strontium nickelate (SrNiO$_3$) (P6$_3$mc) / r2SCAN+rVV10 / harmonic mean of the directional hole effective masses: 3.800 mₑ
Ni5GaSe2 (I4/mmm) / HISS / theoretical band-gap energy: 0.00 eV
Sc$_3$CoIn$_2$ (P4/mmm), (110) facet, film thickness 4.5 Å / r2SCAN+rVV10 / near-Fermi-level density of states (DOS, window half-width ≈ 0.2 eV): 0.664 states/eV per atom / spin polarisation near the Fermi level: -18.50 % / max. atomic spin moment m$_s$: 1.419 Bohr magnetons
Y4SiSb2 (I-42d) / r²SCAN / lattice parameter a: 8.975 Å / length of lattice vector c: 9.273 Å
Bi$_2$Sb$_2$Te$_3$ (R-3m), neutral vacant antimony site (Va$_{\mathrm{Sb}}$), 28-atom host supercell, chemical potentials taken from the elemental phases / r2SCAN+D4+SOC (remark: doubtful: it includes the strain energy of another functional's geometry) / energy of formation: 0.52 eV
C15 TaV2 (Fd-3m), Ti substituting for V, 1 in 16 / HSE06 / near-Fermi-level density of states (DOS, window half-width ≈ 0.4 eV): 1.062 states/eV per atom
Hf$_5$Fe$_4$Cu (P4/mmm) / r²SCAN / lattice parameter a: 3.117 Å / length of lattice vector c: 15.97 Å / density ρ: 12.62 g/cm³ / average nearest-neighbor distance: 2.714 Å / shortest nearest-neighbor distance: 2.704 Å
Pd$_4$Au$_5$ (Immm) / LDA / near-Fermi-level density of states (DOS, window half-width ≈ 0.2 eV): 0.579 states/eV per atom
YIn$_3$N$_4$ (Pm-3m), neutral vacant indium site (Va$_{\mathrm{In}}$), 32-atom host supercell, chemical potentials taken from the elemental phases / PET-MAD-S 1.6 (machine-learned potential) / energy of formation: 4.42 eV
Ga3PSb2 (P3m1), (11-20) surface, 8.3 Å film / PET-OMat-S (machine-learned potential) / surface formation energy: 0.41 J m⁻²
Sc$_2$PdCu (Fm-3m), neutral palladium antisite on the scandium site (Pd$_{\mathrm{Sc}}$), supercell of 32 atoms / r²SCAN / near-Fermi-level density of states (DOS, window half-width ≈ 0.4 eV): 0.648 states/eV per atom
MgCd$_2$S$_3$ (Cmc2$_1$), (100) facet, film thickness 18.4 Å / rVV10 (remark: doubtful: it includes the strain energy of another functional's geometry) / surface formation energy: 0.55 J m⁻²
BaSrMn$_2$F$_{12}$ (R-3m) / SevenNet-l3i5 (machine-learned potential) / Hill shear modulus: 16.13 GPa / Hill-averaged Young's modulus: 43.81 GPa / C$_{11}$: 67.77 GPa / C$_{12}$: 46.09 GPa / C$_{13}$: 33.04 GPa / C$_{33}$: 107.6 GPa
Nb$_8$Co (I4/mmm), (100) facet, film thickness 19.2 Å / r²SCAN / near-Fermi-level density of states (DOS, window half-width ≈ 0.2 eV): 1.025 states/eV per atom
D022 TaPd3 (I4/mmm), Pb substituting for Ta, 1 in 9 / r²SCAN / lattice parameter a: 3.916 Å / length of lattice vector c: 8.017 Å / mean distance between the dopant and its 12 nearest neighbours: 2.860 Å / relative change in volume per atom: 1.202 %
La$_2$Pt$_4$CuSi$_3$ (C222) / BEEF-vdW / near-Fermi-level density of states (DOS, window half-width ≈ 0.4 eV): 0.534 states/eV per atom
Co$_4$Ni$_2$Zn$_2$C (P4/mmm) / PBEsol / magnetic moment: 0.43 μB per atom
Mg2Y3In (P-3m1) / HSE06 / near-Fermi-level density of states (DOS, window half-width ≈ 0.2 eV): 0.631 states/eV per atom
cubic aluminum phosphide, tellurium on the aluminum site (Te$_{\mathrm{Al}}$), doped with 6.25% tellurium / r²SCAN / lattice parameter a: 5.524 Å / mean distance between the dopant and its 4 nearest neighbours: 2.705 Å / relative change in volume per atom: 2.505 %
CaY$_2$Ru, thin (110)-oriented layer, ~10 Å thick, indexed on the ordered crystal's axes / HSE06 / theoretical band-gap energy: 0.00 eV
Y$_3$Al (Pm-3m), (111) facet, film thickness 10.9 Å / r2SCAN+rVV10 (remark: doubtful: it includes the strain energy of another functional's geometry) / surface formation energy: 1.19 J m⁻²
TiV$_2$, thin (110)-oriented layer, roughly 9 angstroms thick / r²SCAN / work function Φ: 4.72 eV
HfNb$_2$MoC$_4$ (C2/m), (010) facet, film thickness 4.7 Å / HSE06 / near-Fermi-level density of states (DOS, window half-width ≈ 0.2 eV): 0.369 states/eV per atom
VFe2Pt3 (P4/mmm), (101) surface, 10.5 Å film / PBEsol / work function Φ: 4.89 eV
FePdP (P4/nmm), (100) surface, 9.0 Å film / r2SCAN+rVV10 / work function Φ: 4.95 eV
AuAgCuIn (P3m1), (11-20) surface, 8.9 Å film / r²SCAN (remark: doubtful) / near-Fermi-level density of states (DOS, window half-width ≈ 0.2 eV): 0.360 states/eV per atom
Mo$_3$Ru$_5$ (P-6m2), iron on the molybdenum site (Fe$_{\mathrm{Mo}}$) (site 2 of 2), doped with 16.7% iron / HSEsol / near-Fermi-level density of states (DOS, window half-width ≈ 0.4 eV): 0.680 states/eV per atom
chalcopyrite ZnSnAs2 (I-42d), Ta substituting for Sn, 1 in 8 / SCAN+rVV10 / total magnetization of the cell: 0.926 Bohr magnetons / max. atomic spin moment m$_s$: 0.535 Bohr magnetons
Sb$_6$Se$_2$Te$_7$ (Cm) / HSE06+D3 / theoretical band-gap energy: 0.39 eV
La$_6$PSb$_5$ (C2/m) / PET-OMat-S (machine-learned potential) / Hill shear modulus: 28.49 GPa / Hill-averaged Young's modulus: 72.51 GPa / ν (Hill average): 0.272 / longitudinal acoustic velocity (polycrystalline average): 3.885 km s⁻¹ / transverse wave speed c$_T$ in a polycrystalline solid: 2.173 km s⁻¹ / Debye temperature derived from elastic moduli: 222.8 K
Mg$_2$LaPt$_2$ (I4/mmm), (100) facet, film thickness 8.1 Å / HSE06 / theoretical band-gap energy: 0.00 eV
Zr2TaGe6 (C222), (001) surface, 20.8 Å film / r2SCAN+rVV10 / work function Φ: 3.71 eV